Calculated properties

glassy LaAlO3, reaction Al-O + H2O → Al-OH + H-O of one molecule with one Al-O bond, at one 1.76 Å bond picked for a low transition state and for a low product, with the attacked Al bonded to 4 O, and the leaving O to 2 Al and 1 La at angles of 95° and 121° to the bond, with the molecule beside it, before it reacts by r²SCAN+rVV10 (remark: a learned potential made the glass; other bonds change too) → Al···O separation of the attacked centre and the leaving atom 1.78 Å, interatomic distance from the attacked Al center to the O of the reacting molecule 2.71 Å, distance between the attacking molecule's oxygen and the transferring hydrogen 1.02 Å, distance between the leaving-group oxygen and the transferring hydrogen 1.52 Å